Q: What does RPBE give for Ta_2/TaC(100) (clean surface) (lowest form found, unreacted with the surface) (remark: the same calculation in r2SCAN+rVV10 missed its lab check; the intact adatom is only metastable)?
A: The E_b = [n E_adatom/slab − E_cluster/slab − (n − 1) E_slab]/n is 0.97 eV and the energy cost of splitting off one atom as an isolated adatom is 1.94 eV.

Task: estimate the r²SCAN+rVV10 result for Zn_3/MgO(100) (clean surface) (lowest form found, unreacted with the surface) (remark: this method missed its lab check).
Answer: E_b = [n E_adatom/slab − E_cluster/slab − (n − 1) E_slab]/n 0.19 eV, energy cost of splitting off one atom as an isolated adatom 0.47 eV, energy per metal atom referenced to the bulk phase of the metal 1.20 eV and mean adsorption energy per atom relative to free atoms (positive = exothermic) 0.49 eV

Task: estimate the PBEsol result for a 3-atom W cluster on bare rutile TiO2(110) (lowest form found, unreacted with the surface) (remark: the same calculation in r2SCAN+rVV10 missed its lab check; rests on an intact structure that is metastable against reacting with the surface; depends on the slab's thickness).
Answer: E_b = [n E_adatom/slab − E_cluster/slab − (n − 1) E_slab]/n 1.34 eV, energy cost of splitting off one atom as an isolated adatom 2.10 eV, energy per metal atom referenced to the bulk phase of the metal 3.17 eV and mean adsorption energy per atom relative to free atoms (positive = exothermic) 5.98 eV

Q: What does r²SCAN+rVV10 give for Re_2 cluster on hydroxylated α-Al2O3(0001) with 15.3 bridging OH groups per nm² (lowest form found, unreacted with the surface) (remark: this method missed its lab check)?
A: The E_b = [n E_adatom/slab − E_cluster/slab − (n − 1) E_slab]/n is 1.65 eV, the energy cost of splitting off one atom as an isolated adatom is 3.29 eV, the energy per metal atom referenced to the bulk phase of the metal is 5.53 eV and the mean adsorption energy per atom relative to free atoms (positive = exothermic) is 2.43 eV.

Task: estimate the r²SCAN+rVV10 result for a 4-atom Ni cluster on hydroxylated monoclinic HfO2(-111), with 2.3 terminal OH and 2.3 bridging OH per nm² (lowest form found, unreacted with the surface) (remark: this method missed its lab check).
Answer: E_b = [n E_adatom/slab − E_cluster/slab − (n − 1) E_slab]/n 0.35 eV, energy per metal atom referenced to the bulk phase of the metal 1.75 eV, mean adsorption energy per atom relative to free atoms (positive = exothermic) 3.10 eV and binding energy relative to separate adsorbed clusters of 2 and 2 atoms (positive if bound) 1.20 eV

Q: What does r²SCAN+rVV10 give for the Sb cluster of 4 atoms on β-Si3N4(10-10) carrying 4.5 NH2/nm² and 4.5 NH/nm² (lowest form found, unreacted with the surface) (remark: this method missed its lab check)?
A: The E_b = [n E_adatom/slab − E_cluster/slab − (n − 1) E_slab]/n is 2.03 eV, the energy cost of splitting off one atom as an isolated adatom is 2.94 eV, the mean adsorption energy per atom relative to free atoms (positive = exothermic) is 2.44 eV and the binding energy relative to separate adsorbed clusters of 2 and 2 atoms (positive if bound) is 2.55 eV.

Task: estimate the r²SCAN+rVV10 result for a 5-atom Nb cluster on monolayer MoTe2 (lowest form found, unreacted with the surface) (remark: this method missed its lab check; rests on an intact structure that is metastable against reacting with the surface).
Answer: E_b = [n E_adatom/slab − E_cluster/slab − (n − 1) E_slab]/n 2.07 eV, energy cost of splitting off one atom as an isolated adatom 3.26 eV and binding energy relative to separate adsorbed clusters of 3 and 2 atoms (positive if bound) 4.50 eV

Task: estimate the r²SCAN+rVV10 result for Ru_2/GaN(10-10) (clean surface) (lowest form found, unreacted with the surface) (remark: this method missed its lab check; the intact adatom is only metastable).
Answer: E_b = [n E_adatom/slab − E_cluster/slab − (n − 1) E_slab]/n 1.10 eV and energy cost of splitting off one atom as an isolated adatom 2.19 eV

Q: What does r²SCAN+rVV10 give for a 3-atom Sn cluster on bare GaAs(110) (lowest form found, unreacted with the surface) (remark: this method missed its lab check; the flat form isn't level)?
A: The E_b = [n E_adatom/slab − E_cluster/slab − (n − 1) E_slab]/n is 0.29 eV, the energy cost of splitting off one atom as an isolated adatom is 0.45 eV and the mean adsorption energy per atom relative to free atoms (positive = exothermic) is 2.95 eV.

Q: What does r²SCAN+rVV10 give for a 3-atom Re cluster on Si(111), with one CH3 on each top Si atom (lowest form found, unreacted with the surface) (remark: this method missed its lab check; rests on an intact structure that is metastable against reacting with the surface)?
A: The E_b = [n E_adatom/slab − E_cluster/slab − (n − 1) E_slab]/n is 2.39 eV, the energy cost of splitting off one atom as an isolated adatom is 3.89 eV, the energy per metal atom referenced to the bulk phase of the metal is 5.40 eV and the mean adsorption energy per atom relative to free atoms (positive = exothermic) is 2.56 eV.

Q: What does RPBE give for a supported 4-atom Mg cluster on adsorbate-free C54-TiSi2(001) (lowest form found, unreacted with the surface) (remark: the same calculation in r2SCAN+rVV10 missed its lab check; rests on an intact structure that is metastable against reacting with the surface; the thin slab distorts; the surface is metastable, as it has a lower form)?
A: The E_b = [n E_adatom/slab − E_cluster/slab − (n − 1) E_slab]/n is 0.45 eV, the energy cost of splitting off one atom as an isolated adatom is 0.57 eV, the energy per metal atom referenced to the bulk phase of the metal is 0.19 eV, the mean adsorption energy per atom relative to free atoms (positive = exothermic) is 1.14 eV and the binding energy relative to separate adsorbed clusters of 2 and 2 atoms (positive if bound) is 0.90 eV.

Task: estimate the PBEsol result for a 3-atom Co nanocluster on the clean surface of hexagonal La2O3, (0001) orientation (lowest form found, unreacted with the surface) (remark: the same calculation in r2SCAN+rVV10 missed its lab check; a cluster changed between flat and heaped in this method).
Answer: E_b = [n E_adatom/slab − E_cluster/slab − (n − 1) E_slab]/n 1.90 eV, energy cost of splitting off one atom as an isolated adatom 3.03 eV, energy per metal atom referenced to the bulk phase of the metal 2.20 eV and mean adsorption energy per atom relative to free atoms (positive = exothermic) 3.62 eV

Task: estimate the RPBE result for Pd_6/RuO2(110) (clean surface) (lowest form found, unreacted with the surface) (remark: the same calculation in r2SCAN+rVV10 missed its lab check; the slab's magnetism may be an artefact).
Answer: E_b = [n E_adatom/slab − E_cluster/slab − (n − 1) E_slab]/n 0.63 eV, energy cost of splitting off one atom as an isolated adatom 0.45 eV, mean adsorption energy per atom relative to free atoms (positive = exothermic) 2.25 eV, binding energy relative to separate adsorbed clusters of 4 and 2 atoms (positive if bound) 1.29 eV and binding energy relative to separate adsorbed clusters of 3 and 3 atoms (positive if bound) 1.74 eV

Task: estimate the PBEsol result for Nb ad-cluster of 4 atoms on Ta(110) (lowest form found, unreacted with the surface) (remark: the same calculation in r2SCAN+rVV10 missed its lab check).
Answer: E_b = [n E_adatom/slab − E_cluster/slab − (n − 1) E_slab]/n 0.69 eV, energy cost of splitting off one atom as an isolated adatom 1.04 eV, energy per metal atom referenced to the bulk phase of the metal 0.51 eV and binding energy relative to separate adsorbed clusters of 2 and 2 atoms (positive if bound) 1.16 eV

Q: What does r²SCAN+rVV10 give for a 3-atom gold cluster supported on monolayer PtSe2 in the 1T phase (lowest form found, unreacted with the surface) (remark: this method missed its lab check)?
A: The E_b = [n E_adatom/slab − E_cluster/slab − (n − 1) E_slab]/n is 0.74 eV, the energy cost of splitting off one atom as an isolated adatom is 1.28 eV, the energy per metal atom referenced to the bulk phase of the metal is 1.53 eV and the mean adsorption energy per atom relative to free atoms (positive = exothermic) is 2.29 eV.

Task: estimate the PBEsol result for Sn 4-atom cluster supported on TiN(111) with a complete F layer occupying the next layer of N sites (lowest form found, unreacted with the surface) (remark: the same calculation in r2SCAN+rVV10 missed its lab check; rests on an intact structure that is metastable against reacting with the surface; an idealized termination).
Answer: E_b = [n E_adatom/slab − E_cluster/slab − (n − 1) E_slab]/n 2.24 eV and energy cost of splitting off one atom as an isolated adatom 3.61 eV

Q: What does PBEsol give for Mn_2/ML-WS2 (ML = monolayer) (lowest form found, unreacted with the surface) (remark: the same calculation in r2SCAN+rVV10 missed its lab check; rests on an intact structure that is metastable against reacting with the surface; its magnetic state differs between methods)?
A: The E_b = [n E_adatom/slab − E_cluster/slab − (n − 1) E_slab]/n is 0.48 eV and the energy cost of splitting off one atom as an isolated adatom is 0.95 eV.

Q: What does r²SCAN+rVV10 give for Pd_2 on clean Ge(100)-p(2×2) with buckled dimers (lowest form found, including any reaction with the surface) (remark: this method missed its lab check; an atom lies within the surface; the lowest form lies wholly beneath the top layer; it reacts with the surface, and a lower structure may well be missing)?
A: The E_b = [n E_adatom/slab − E_cluster/slab − (n − 1) E_slab]/n is -0.14 eV and the mean adsorption energy per atom relative to free atoms (positive = exothermic) is 4.34 eV.

Task: estimate the RPBE result for a 6-atom Pd cluster on bare ZrN(100) (lowest form found, unreacted with the surface) (remark: the same calculation in r2SCAN+rVV10 missed its lab check; the program warned about an electronic state).
Answer: E_b = [n E_adatom/slab − E_cluster/slab − (n − 1) E_slab]/n 0.44 eV, energy cost of splitting off one atom as an isolated adatom 0.33 eV, mean adsorption energy per atom relative to free atoms (positive = exothermic) 2.80 eV, binding energy relative to separate adsorbed clusters of 4 and 2 atoms (positive if bound) 0.53 eV and binding energy relative to separate adsorbed clusters of 3 and 3 atoms (positive if bound) 0.75 eV

Q: What does rev-vdW-DF2 give for a 3-atom Ta cluster on bare wurtzite ZnO(10-10) (lowest form found, including any reaction with the surface) (remark: the same calculation in r2SCAN+rVV10 missed its lab check; may include a change of the surface itself; an atom lies within the surface; it reacts with the surface, and a lower structure may well be missing)?
A: The E_b = [n E_adatom/slab − E_cluster/slab − (n − 1) E_slab]/n is 0.02 eV and the energy per metal atom referenced to the bulk phase of the metal is -1.02 eV.

Q: What does PBEsol give for Ti_4/AlN(10-10) (clean surface) (lowest form found, unreacted with the surface) (remark: the same calculation in r2SCAN+rVV10 missed its lab check; the intact adatom is only metastable; the flat form isn't level)?
A: The E_b = [n E_adatom/slab − E_cluster/slab − (n − 1) E_slab]/n is 0.56 eV and the energy cost of splitting off one atom as an isolated adatom is 0.81 eV.

Q: What does RPBE give for In ad-cluster of 2 atoms on Ir(111) (lowest form found, unreacted with the surface) (remark: the same calculation in r2SCAN+rVV10 missed its lab check)?
A: The E_b = [n E_adatom/slab − E_cluster/slab − (n − 1) E_slab]/n is -0.01 eV, the energy cost of splitting off one atom as an isolated adatom is -0.01 eV and the mean adsorption energy per atom relative to free atoms (positive = exothermic) is 2.81 eV.

Q: What does r²SCAN+rVV10 give for Ti_6 cluster on clean Si-Co-Si-trilayer-terminated CoSi2(111) (lowest form found, unreacted with the surface) (remark: this method missed its lab check; a much lower form may have been missed; a larger cell may hold a lower, longer shape; rests on an intact structure that is metastable against reacting with the surface; the flat form may be barely stable, or a saddle; the heaped form may be barely stable, or a saddle; the flat form isn't level)?
A: The E_b = [n E_adatom/slab − E_cluster/slab − (n − 1) E_slab]/n is -1.26 eV, the energy cost of splitting off one atom as an isolated adatom is -1.02 eV, the energy per metal atom referenced to the bulk phase of the metal is -0.34 eV, the mean adsorption energy per atom relative to free atoms (positive = exothermic) is 5.21 eV and the binding energy relative to separate adsorbed clusters of 4 and 2 atoms (positive if bound) is -1.36 eV.

Q: What does rev-vdW-DF2 give for a 2-atom Pt cluster on bare InP(110) (lowest form found, including any reaction with the surface) (remark: the same calculation in r2SCAN+rVV10 missed its lab check; an atom lies within the surface; may include a change of the surface itself; it reacts with the surface, and a lower structure may well be missing)?
A: The E_b = [n E_adatom/slab − E_cluster/slab − (n − 1) E_slab]/n is -0.03 eV.